Calculated properties

Crystal; Symmetry; Case; Method; Remark; Total magnetic moment per atom [μB/atom]; experiment
Fe3Ni2; #166; (0001) slab, 4.1-Å-thick slab; GGA-PBE; -; 2.00; -
NiFe; -; (110) film, about 9 Å thick ({100} on the underlying cubic axes); PW91; -; 1.69; -
β-manganese pyrovanadate; #12; (010) slab, 12.8-Å-thick slab; r²SCAN; -; 0.91; -
CdMnCl4; P2/m; sheet, 2 layers; PBE+U; -; 0.83; -
Co; Fm-3m; -; r2SCAN+rVV10; -; 1.87; saturation moment per atom = 1.8 μB (fcc)
CoNi2; -; (0001) film, about 12 Å thick ({111} on the underlying cubic axes); optB88-vdW; -; 0.99; -
CsCl-type CoFe; -; (110) slab, 10.0-Å-thick slab; GGA-PBE; -; 2.26; -
FeCoNi2; #47; (110) slab, 8.0-Å-thick slab; LDA; -; 1.40; -
FeCo2Ni2; #12; (100) slab, 10.6-Å-thick slab; GGA-PBE; -; 1.50; -
cadmium oxide (CdO); -; film, in (110) orientation,, t ≈ 9 Å, outermost Cd atoms replaced with Cu; GGA-PBEsol; -; 0.06; -
Pd2Ni3; #12; (100) slab, 3.7-Å-thick slab; GGA-PBEsol; -; 0.62; -
FeI2; P-3m1; sheet, 1 layer; r²SCAN; not the ground state; 1.33; -